DFT results

a-In–Ga–Zn–O with cation ratio In:Ga:Zn = 10:1:1, O atom (bonded to 2 In and 1 Ga; to 3 In and 1 Ga without the defect; 3.21 Å from the defect) at an O vacancy holding two H (charge +2; as one H on metal and a hydroxyl; the missing O was bonded to 2 Ga and 1 Zn; nearest metals Ga at 1.8 Å, Zn at 1.9 Å, Ga at 2.8 Å, Ga at 3.2 Å and In at 3.5 Å) by LAK on r2SCAN geometries (remark: such values missed their lab check; a learned potential made the glass) → ¹⁷O quadrupole coupling constant (C_Q) 4.18 MHz
a-In–Ga–Zn–O with cation ratio In:Ga:Zn = 2:1:2, O atom (bonded to 1 In and 2 Zn; to 2 In and 2 Zn without the defect; 3.78 Å from the defect) at an O vacancy holding two H (charge +2; as one H on metal and a hydroxyl; the missing O was bonded to 3 In and 1 Zn; nearest metals Zn at 1.9 Å, In at 2.1 Å, In at 2.2 Å, Ga at 3.7 Å and In at 3.8 Å) by HSE06 on r2SCAN geometries (remark: such values missed their lab check; a learned potential made the glass; the sign means little, as η is near 1) → ¹⁷O quadrupole coupling constant (C_Q) -3.69 MHz
low-density a-InGaZnO4 (ρ = 5.24 g/cm³), O atom (bonded to 1 In and 2 Ga; 2.52 Å from the defect) at an O vacancy with one H 2.1 Å away (charge -1; as H on metal; the missing O was bonded to 2 Ga and 1 Zn; the metals nearest to the vacant site are Ga at 1.4 Å, Ga at 1.4 Å, Zn at 1.9 Å, Ga at 3.8 Å and In at 3.8 Å) by HSE06 on r2SCAN geometries (remark: such values missed their lab check; a learned potential made the glass; metals trap two of the electrons, and in HSE06 such forms are almost never as stable as charge +1) → ¹⁷O quadrupole coupling constant (C_Q) 5.16 MHz
amorphous Ga-Zn mixed oxide with a molar Ga-to-Zn ratio of 2:1, O atom (bonded to 2 Ga and 1 Zn; 2.95 Å from the defect) at an O vacancy (charge 0; the missing O was bonded to 3 Ga; nearest metals Ga at 1.6 Å, Ga at 1.7 Å, Zn at 3.4 Å, Zn at 3.4 Å and Ga at 3.5 Å) by r²SCAN (remark: such values missed their lab check; a learned potential made the glass; includes a lasting rearrangement of the glass) → ¹⁷O quadrupole coupling constant (C_Q) 5.46 MHz, asymmetry parameter of the nuclear quadrupole interaction 0.85
amorphous In-Ga mixed oxide with a molar In-to-Ga ratio of 1:2, O atom (bonded to 1 In and 2 Ga; 3.42 Å from the defect) at an O vacancy (charge 0; the missing O was bonded to 2 In and 1 Ga; nearest metals In at 1.8 Å, Ga at 1.8 Å, In at 2.5 Å, Ga at 3.6 Å and Ga at 3.6 Å) by LAK on r2SCAN geometries (remark: such values missed their lab check; a learned potential made the glass) → ¹⁷O quadrupole coupling constant (C_Q) 3.80 MHz
amorphous In-Ga-Zn oxide (In:Ga:Zn = 2:1:3), O atom (bonded to 2 In, 1 Ga and 1 Zn; 2.76 Å from the defect) at an O vacancy (charge 0; the missing O was bonded to 2 In and 2 Zn; nearest metals In at 1.6 Å, Zn at 1.8 Å, In at 2.3 Å, Zn at 2.5 Å and Zn at 3.4 Å) by r²SCAN (remark: such values missed their lab check; a learned potential made the glass) → ¹⁷O quadrupole coupling constant (C_Q) -2.36 MHz, asymmetry parameter of the nuclear quadrupole interaction 0.56
amorphous In-Ga mixed oxide with a molar In-to-Ga ratio of 1:5, O atom (bonded to 1 In and 2 Ga at 1.81 to 2.05 Å), quenched, defect-free, sample ID 4 by HSE06 on r2SCAN geometries (remark: such values missed their lab check; a learned potential made the glass) → ¹⁷O quadrupole coupling constant (C_Q) 6.22 MHz
amorphous Ga-Zn mixed oxide with a molar Ga-to-Zn ratio of 1:1, O atom (bonded to 2 Ga and 1 Zn; 2.72 Å from the defect) at an O vacancy holding two H (charge 0; as two H on metals; the missing O was bonded to 2 Ga and 1 Zn; nearest metals Ga at 1.7 Å, Ga at 2.0 Å, Zn at 2.4 Å, Zn at 3.0 Å and Zn at 3.3 Å) by LAK on r2SCAN geometries (remark: such values missed their lab check; a learned potential made the glass) → ¹⁷O quadrupole coupling constant (C_Q) 4.12 MHz
a-In–Ga–Zn–O with cation ratio In:Ga:Zn = 3:1:2, O atom (bonded to 2 In and 2 Zn; 2.97 Å from the defect) at interstitial H (charge -1; as a hydroxyl; nearest metals In at 2.5 Å, In at 2.6 Å, Zn at 2.6 Å, Zn at 2.7 Å and Zn at 2.7 Å) by LAK on r2SCAN geometries (remark: such values missed their lab check; a learned potential made the glass; metals trap two of the electrons, and in HSE06 such forms are almost never as stable as charge +1; includes a lasting rearrangement of the glass) → ¹⁷O quadrupole coupling constant (C_Q) -2.67 MHz
amorphous In-Ga mixed oxide with a molar In-to-Ga ratio of 1:1, O atom (bonded to 3 In and 1 Ga at 1.86 to 2.43 Å), quenched, defect-free, sample ID 7 by r²SCAN (remark: such values missed their lab check; a learned potential made the glass; the sign means little, as η is near 1) → ¹⁷O quadrupole coupling constant (C_Q) -2.62 MHz, asymmetry parameter of the nuclear quadrupole interaction 0.93
amorphous In-Zn mixed oxide with a molar In-to-Zn ratio of 1:3, O atom (bonded to 4 Zn; 3.42 Å from the defect) at an O vacancy holding one H (charge -1; as H on metal; the missing O was bonded to 1 In and 3 Zn; nearest metals In at 1.5 Å, Zn at 1.8 Å, Zn at 1.9 Å, Zn at 2.2 Å and In at 3.3 Å) by HSE06 on r2SCAN geometries (remark: such values missed their lab check; a learned potential made the glass; it may ionize in a larger cell; metals trap two of the electrons, and in HSE06 such forms are almost never as stable as charge +1) → ¹⁷O quadrupole coupling constant (C_Q) 2.43 MHz
amorphous In-Ga-Zn oxide (In:Ga:Zn = 2:1:1), O atom (bonded to 2 In and 1 Ga at 1.81 to 2.18 Å), defect-free, quenched sample 8 by r²SCAN (remark: such values missed their lab check; a learned potential made the glass) → ¹⁷O quadrupole coupling constant (C_Q) 4.42 MHz, asymmetry parameter of the nuclear quadrupole interaction 0.28